DFT results

HfO6Sc2Sr (space group R3, rhombohedral); MACE-MPA-0 (machine-learned potential) (remark: without LO-TO splitting); highest-frequency Γ mode without LO–TO splitting 630 cm-1
Al2As2GaInSb2 (space group Pm, monoclinic), -0.75% equibiaxial strain in (010); DFT (r2SCAN) (remark: without LO-TO splitting); highest-frequency Γ mode without LO–TO splitting 361 cm-1
YSc2AlN4 (space group R-3m); DFT (r2SCAN) (remark: without LO-TO splitting); highest-frequency Γ mode without LO–TO splitting 686 cm-1
Cs2RbWBr6 (space group Fm-3m); PET-MAD-S 1.6 (machine-learned potential) (remark: without LO-TO splitting); highest-frequency Γ mode without LO–TO splitting 209 cm-1